Simulation summary

According to DFT-PBEsol, ordered Hf0.5Zr0.5NiSi2 (P4mm) has a near-Fermi-level density of states (DOS, window half-width ≈ 0.4 eV) of 0.608 states/eV per atom.
According to rev-vdW-DF2, MnS2 (manganese disulphide) (P-3m1) has a near-Fermi-level density of states (DOS, window half-width ≈ 0.4 eV) of 0.500 states/eV per atom, a DOS spin polarization near EF of -29.05 % and a largest atomic spin magnetic moment of 2.734 μB. Experiment gives MnS2 (pyrite, Pa-3) an ordered moment of 5 μB (for Mn).
At the DFT-PBEsol level, ordered Sc2ZnSe0.5S0.5 (C2/m) (2/2 SL) shows a near-Fermi-level density of states (DOS, window half-width ≈ 0.4 eV) of 0.636 states/eV per atom.
According to DFT-PBEsol, Cd2Ti4SiC (P2/c) (2/2 SL) has a near-Fermi-level density of states (DOS, window half-width ≈ 0.4 eV) of 0.677 states/eV per atom.
At the OFR2 level, CaMnSbH (P4/nmm) (remark: not the ground state) shows a near-Fermi-level density of states (DOS, window half-width ≈ 0.4 eV) of 0.463 states/eV per atom, a DOS spin polarization near EF of -18.46 % and a largest atomic spin magnetic moment of 2.394 μB.
According to r2SCAN+SOC, Sc4Au2TlCd (P4/mmm) (2 + 2 superlattice) has a near-Fermi-level density of states (DOS, window half-width ≈ 0.4 eV) of 0.759 states/eV per atom.
According to mBEEF, intermetallic ScNi4Au (F-43m) has a near-Fermi-level density of states (DOS, window half-width ≈ 0.4 eV) of 0.894 states/eV per atom.
According to DFT-r2SCAN, intermetallic Ag2CuNiIn4 (P-6m2) (1/1 SL) has a near-Fermi-level density of states (DOS, window half-width ≈ 0.4 eV) of 0.398 states/eV per atom.